DFT results

YCo4Au3O12 (Im-3) by r²SCAN+U → 4d orbital population per Y atom (occupied states) 1.1, band center ε_4d − E_VBM of occupied Y states -3.44 eV, 3d orbital population per Co atom (occupied states) 7.1, band center ε_3d − E_VBM of occupied Co states -2.61 eV, 5d orbital population per Au atom (occupied states) 8.8, band center ε_5d − E_VBM of occupied Au states -3.68 eV